Computed values

## CoSi in P2_13, Mn_Co
PBEsol results
remark: not checked against measurements; it's magnetic in only some functionals
formation energy relative to that of Mn's most stable site (extreme Co-rich limit, where a native defect costs no energy): 1.02 eV
formation energy relative to that of Mn's most stable site (extreme Si-rich limit, where a native defect costs no energy): 0.00 eV
formation energy relative to that of Mn's most stable site (chemical potentials midway between their two extremes): 0.00 eV

## CoSi2 in Fm-3m, interstitial Mn
PBEsol results
remark: not checked against measurements
formation energy relative to that of Mn's most stable site (extreme Co-rich limit, where a native defect costs no energy): 0.00 eV
formation energy relative to that of Mn's most stable site (extreme Si-rich limit, where a native defect costs no energy): 0.00 eV
formation energy relative to that of Mn's most stable site (chemical potentials midway between their two extremes): 0.00 eV

## NiAl in Pm-3m, Mn_Ni
PBEsol results
remark: not checked against measurements; it's magnetic in only some functionals
formation energy relative to that of Mn's most stable site (extreme Ni-rich limit, where a native defect costs no energy): 1.12 eV
formation energy relative to that of Mn's most stable site (extreme Al-rich limit, where a native defect costs no energy): 0.00 eV
formation energy relative to that of Mn's most stable site (chemical potentials midway between their two extremes): 0.12 eV

## MoSi2 in I4/mmm, Mn on Si's site
PBEsol results
remark: not checked against measurements
formation energy relative to that of Mn's most stable site (extreme Mo-rich limit, where a native defect costs no energy): 0.00 eV
formation energy relative to that of Mn's most stable site (extreme Si-rich limit, where a native defect costs no energy): 6.02 eV
formation energy relative to that of Mn's most stable site (chemical potentials midway between their two extremes): 1.70 eV